Computed values

DFT (r2SCAN) run on beta-Si3N4, (0001)-oriented surface, d_slab = 4.4 Å (remark: doubtful: it includes the strain energy of another functional's geometry) finished: surface energy σ = 3.18 J m-2; vs experimental value: Si3N4 (phase not stated): mean surface energy 1.8 J/m² (clean powder)
DFT-PBE run on monoclinic InGaO3 [C2/m], (100)-oriented surface, d_slab = 12.9 Å finished: surface energy σ = 0.40 J m-2
DFT-PBEsol run on hcp Y [P6_3/mmc], (10-11)-oriented surface, d_slab = 10.9 Å finished: surface energy σ = 1.08 J m-2
TPSS run on ordered ZnSe0.5Te0.5 [P3m1], (11-20)-oriented surface, d_slab = 8.4 Å (remark: doubtful: it includes the strain energy of another functional's geometry) finished: surface energy σ = 0.17 J m-2
SevenNet-l3i5 (machine-learned potential) run on LaSO [Cmce], (110)-oriented surface, d_slab = 5.4 Å finished: surface energy σ = 0.80 J m-2
DFT-PBEsol run on LiVO2 [R-3m], (11-20)-oriented surface, d_slab = 4.1 Å finished: surface energy σ = 1.51 J m-2
DFT-PBEsol run on face-centered cubic Pd, (111)-oriented surface, d_slab = 17.9 Å finished: surface energy σ = 1.65 J m-2; vs experimental value: Pd (fcc, Fm-3m): mean surface energy 2.1 J/m²
DFT-PBE run on TaSi2C2Sn [P3m1], (11-20)-oriented surface, d_slab = 7.8 Å finished: surface energy σ = 1.48 J m-2